Calculated properties

HSE06 on r²SCAN geometries gives a Ga atom (neighbours O at 1.91, 1.91, 1.93, 1.94 and 2.21 Å; nearest metal Ga at 2.96 Å; 3.76 Å from the defect) at an O vacancy (charge +1; the missing O was bonded to 3 Ga; nearest metals Ga at 1.6 Å, Ga at 1.9 Å, Ga at 2.3 Å, Ga at 3.0 Å and Ga at 3.7 Å) in amorphous Ga2O3 (remark: not checked against measurements; a learned potential made the glass; this method's Ga and In couplings were 30 to 70% too small in two measured radicals; the isotropic part lacks core polarization; this form is never the stable one in HSE06) a ⁶⁹Ga Fermi-contact hyperfine constant of 57.5 MHz, a gallium-69 principal hyperfine value of least magnitude of 54.9 MHz, a ⁶⁹Ga hyperfine tensor eigenvalue of second-largest magnitude of 55.1 MHz and a ⁶⁹Ga hyperfine tensor eigenvalue of greatest magnitude of 62.6 MHz.